Calculations on EtSH adsorbed on Mo(110), with half a layer of O in threefold hollows (2×1) (molecular adsorption, coverage 0.89 nm⁻²) with vdW-DF2 (remark: at best metastable, as a reacted form is lower in r2SCAN+rVV10) yield a d$_{min}$(S_ads-Mo_surf) of 2.76 angstrom.